DFT results

formula  case  theory  remark  E_t − E_v (+1/0), ZnO [eV]
an O vacancy near the interface of amorphous Al2O3 on ZnO(11-20)  5.3 Å into the amorphous Al2O3 from interface 2, at a site bonded to 3 Al  TASK  one site in one model; a metastable level in HSE06; the same calculation in HSE06 missed its lab check  1.94